Calculations on the reaction CoCp(CO)2* → Co(CO)2* + (Cp)* on Co/Si-terminated CoSi(100) precovered with 14.1 Si per nm² (slab cell with a surface area of 1.56 nm²) with harmonic transition-state theory on rev-vdW-DF2 (remark: this method missed its lab check on clean surfaces' barriers; the surface itself rearranges; the barrier may be too high, as the path starts above the reactants' lowest state; DFT didn't follow the whole path; may be too fast, as any rise to the separated fragments isn't counted) yield a log10 of the forward rate constant in s⁻¹ (200 °C) of 8.3, a log10 of the forward rate constant in s⁻¹ (300 °C) of 9.3 and a log10 of the forward rate constant in s⁻¹ (400 °C) of 9.9.

With r2SCAN, we obtain for a Ga atom (bonded to 5 O at 1.80 to 2.08 Å) in indium gallium oxide (amorphous, 1 In per 5 Ga) (melt-quench model no. 5, without defects) (remark: such values missed their lab check; a learned potential made the glass) a quadrupole coupling C_Q of ⁷¹Ga of -29.3 MHz and a field-gradient asymmetry η of 0.14.

With rev-vdW-DF2//r²SCAN+rVV10, we obtain for the reaction O(surface) + 2 HBr(g) → 2 Br(surface) + H2O(g) on initially bare rutile GeO2(110), after replacing 1.9 O per nm² by 2 Br each (1.07 nm² cell) (remark: not checked against measurements; sensitive to the slab's thickness) a mean reaction energy (from zero up to this coverage) of -1.15 eV and a mean reaction energy (from 0.9 per nm² up to this coverage) of -1.13 eV.

With r²SCAN+rVV10, we obtain for the band of the skeletal bend at Si bonded to four O (mixed with the Si-O stretch of O bonded to C and Si; torsion of OH bonded to Si; one mode per cell) at the reacting site after the step O-H* + Si(nPr)(OMe)3 → O-Si(OMe)3* + C3H8 on α-cristobalite SiO2(101) with a single-silanol density of 4.9 nm⁻² (1.6 nm² per periodic cell) (remark: such values missed their lab check in r2SCAN+rVV10; the product may have lower forms) a harmonic wavenumber of 839 cm-1.

Calculations on an N atom (bonded to 2 C and Hf) of intact adsorbed HfCp(NMe2)3 on bare C54-phase TiSi2(001) (adsorbate coverage of 0.64 per nm²) with RPBE ΔSCF on r²SCAN+rVV10 geometries (remark: not checked against measurements; the thin slab distorts; the surface is metastable, as it has a lower form; partly dissociated, with a bond stretched by over 18%; at best metastable, as a reacted form is lower; the hole is probably overscreened in this small cell; a charge-transfer final state, so the main line may lie higher) yield a core-level N 1s binding-energy shift (relative to N bonded to 2 C and Hf in gaseous HfCp(NMe2)3, a mean over 3 such atoms, after adding the adsorbate-free surface's work function) of -1.05 eV.

With PBEsol ΔSCF on r²SCAN+rVV10 geometries, we obtain for a C atom (bonded to 3 H and N; one of 4 alike) of intact adsorbed SiMe2(NMe2)2 on bare (0001)-oriented slab of hexagonal La2O3 (adsorbate coverage of 0.83 per nm²) (remark: not checked against measurements; a little less sure, as it converged slowly) a core-level C 1s binding-energy shift (relative to C bonded to 3 H and N in gaseous SiMe2(NMe2)2) of -1.30 eV.

Calculations on substitutional boron on an titanium site in a-Ti38B25N37 (averaged over sites) with r2SCAN (remark: not checked against measurements; a learned potential made the glass; some hops don't start from their lowest state; sites were chosen for an easy hop of the host's atom) yield a barrier to hop into a neighbouring Ti vacancy of 0.82 eV.

Calculations on a W atom (in Cl3W; bonded to 3 Cl, and to 3 Pt of the surface) of the adsorbed product of the step WCl4* → WCl3* + Cl* (earlier: WCl5 dissociates at its bond to Cl) on adsorbate-free Pt(111) (adsorbate coverage of 0.94 per nm²) with RPBE ΔSCF on r²SCAN+rVV10 geometries (remark: its lab check passed, but had no case like this; the program warned about the relaxation's electronic state; its calibration, in a metal, may not carry over; the product may have lower forms; less sure for a transition metal in a compound) yield a core-level W 4f7/2 binding energy (from the Fermi level, calibrated to one measured line) of 33.00 eV.

With G0W0@ωB97X-D3(BJ)//ωB97X-D3(BJ), we obtain for gaseous [InI3]2 (name: indium triiodide dimer) (remark: not checked against measurements) a binding energy of occupied level 14 (counted from the highest, with levels of like energy grouped) of 25.8 eV and a binding energy of occupied level 15 (counted from the highest, with levels of like energy grouped) of 25.9 eV.

Calculations on the reaction Cu(P(CH3)3)(acac)* + O* → Cu(P(CH3)3)* + CH3C(O)2CHC(CH3)O* on Cu(111) (acac: acetylacetonate) with harmonic transition-state theory on r²SCAN+rVV10//rev-vdW-DF2 (remark: the same calculation in rev-vdW-DF2 missed its lab check on barriers; the saddle is only one stage's, and another may be higher; DFT didn't follow the whole path) yield a log10 of the forward rate constant in s⁻¹ (200 °C, per site at unit coverages) of 3.5, a log10 of the forward rate constant in s⁻¹ (300 °C, per site at unit coverages) of 4.8, a log10 of the forward rate constant in s⁻¹ (400 °C, per site at unit coverages) of 5.7 and a log10 of the backward rate constant in s⁻¹ (300 °C, per site at unit coverages) of 11.0.

Calculations on a Zn atom (bonded to 5 O; 3.42 Å from the defect) at interstitial H (charge +1; as a hydroxyl; nearest metals Zn at 2.5 Å, Zn at 2.5 Å, Zn at 2.6 Å, Zn at 2.8 Å and Zn at 2.9 Å) in gallium zinc oxide (amorphous, 1 Ga per 5 Zn) with r2SCAN (remark: not checked against measurements; a learned potential made the glass; includes a lasting rearrangement of the glass; without the cell's charged background, about 0.2 eV higher per unit of positive charge; with the core hole its sign may differ) yield an initial-state Zn 1s binding-energy shift (relative to its element's mean in the defect-free film) of 0.25 eV and an initial-state Zn 1s binding-energy shift (relative to the same atom without the defect) of 0.20 eV.

With TASK on r²SCAN+rVV10 geometries, we obtain for a shorted capacitor of wurtzite Al0.67Sc0.33N (0001) between Ti-ended TiN(111) electrodes (8 cation planes thick, ordered alloy with zigzag chains of the rarer cation, rock-salt TiN strained to fit the film, abrupt single-domain model, with Ru in place of the metal of the electrode's first plane at its top interface, polarized away from the top interface) (remark: the same calculation in HSE06 missed its lab check; the electrode is strained by up to 5.6%; an electrode reconstructed) an electron barrier (interface that the polarization points away from) of 2.11 eV, an electron barrier (interface that the polarization points toward) of 2.04 eV, a hole barrier (interface that the polarization points away from) of 1.86 eV and a hole barrier (interface that the polarization points toward) of 1.92 eV.